Simulation summary

Calculations on a neutral Hf-on-Ti antisite (site 2 of 2) in HfZrTi2Se8 in Pm (24-atom cell, from the pure elements) with GGA-PBE yield a defect formation energy of -0.83 eV. Calculations on a neutral Ni-on-As antisite in NiAsSe in P213 (24-atom cell, from the pure elements) with GGA-PBE yield a defect formation energy of 1.60 eV.